HSE gives a vacant Hf site in m-HfO₂ (charge +1, spin 1/2, about C1 symmetry, nucleus: Hf with 7 O at 2.03 to 2.19 Å, 2.18 Å from the atom with the most spin) (remark: a lower, rearranged state exists; the state is in doubt; the isotropic part lacks core polarization) a ¹⁷⁷Hf principal hyperfine coupling constant (smallest in magnitude) of -21.3 MHz, an intermediate-magnitude principal value of the ¹⁷⁷Hf hyperfine tensor of -22.5 MHz and a principal component of A(¹⁷⁷Hf) with the largest absolute value of -24.0 MHz.